DFT results

According to DFT (PBEsol), sodium tetrathioarsenate (I-43m) has a hole effective mass (harmonic mean over directions) of 0.944 mₑ.